Within HSE06+D3, AlIn3Se10 (space group P1) is found to have an energy of mixing from In2Se5 and Al2Se5 in the Cc structure of 6.822 meV/atom.
NiMg₄O₅ (space group C2/m, monoclinic) was studied in DFT-PBEsol, where its volume equals 9 Å³ per atom.
The neutral point defect Bᵢ in Ir₂MnHf₃ (space group P4/mmm, tetragonal) (supercell size: 24 atoms) was studied in TM, where its density of states within about 0.4 eV of the Fermi level equals 0.506 states/eV per atom.
Within DFT-HSE06, the point defect Ga(Zn) (site 2 of 5) in Zn₇CuBa₂ (space group P4̄m2, tetragonal) (doped with 14.3% gallium) is found to have a density of states within about 0.4 eV of the Fermi level of 0.489 states/eV per atom.
Within TM, the point defect Rh(Zn) in stannite CZTS (1 of 4 replaced) (remark: doubtful) is found to have a net spin moment of the cell of 0.111 μB and a largest spin moment on one atom of 0.057 μB.
Zn₃Mg₂SSe₄ (space group Imm2, orthorhombic) was studied in DFT-r2SCAN, where its energy of formation equals -1.1 eV per atom.
The neutral point defect v(Nb) in WNb (space group P4/nmm, tetragonal) (supercell size: 32 atoms, chemical potential limit: W-rich) was studied in DFT-HSE06 (remark: doubtful: it includes the strain energy of another functional's geometry), where its defect formation energy equals 4.4 eV.
Within DFT-r2SCAN, the neutral point defect v(Ga) (4-fold site) in Ga₃ZnAg₄La₂ (space group P4̄m2, tetragonal) (supercell size: 30 atoms) is found to have a mean outward shift of the defect site's first shell of neighbours of -0.243 Å and a largest shift of a host atom of 0.301 Å.
The (110) surface of Ti8Ir2Ga (space group C2/m) (8.2 Å film) was studied in DFT-r2SCAN, where its density of states within about 0.2 eV of the Fermi level equals 1.016 states/eV per atom.
Within optB86b-vdW, Mo₃Ta₂ (space group R3̄m, rhombohedral) is found to have a density of states within about 0.2 eV of the Fermi level of 0.490 states/eV per atom.
RhNaSe₂ (space group R3̄m, rhombohedral) was studied in DFT-PBEsol (remark: doubtful), where its mean electronic relative permittivity equals 14.98 and its long-wavelength refractive index (mean over directions) equals 3.870.
Within DFT (LDA), Cu₃Pd₂Y₂ (100) (space group C2/m, monoclinic) (film thickness 8.9 Å) (remark: doubtful: it includes the strain energy of another functional's geometry) is found to have a surface energy of 1.7 J/m².
Within PET-OMAD-S (machine-learned potential), L12 Pd₃Y (111) (space group Pm3̄m, cubic) (film thickness 11.7 Å) is found to have a surface energy of 1.4 J/m².
Within DFT-HSE06, Fe₅Ta₄Sc (space group P4/mmm, tetragonal) is found to have a density of states within about 0.2 eV of the Fermi level of 0.355 states/eV per atom, a spin polarisation near the Fermi level of 52.18 % and a largest spin moment on one atom of 1.970 μB.
Within DFT-r2SCAN, ZnAg₂Mg (110) (space group Fm3̄m, cubic) (film thickness 6.8 Å) is found to have a calculated band gap of 0.0 eV.
NiPt₃W (space group C2/c, monoclinic) was studied in DFT-HSE06, where its density of states within about 0.2 eV of the Fermi level equals 0.517 states/eV per atom.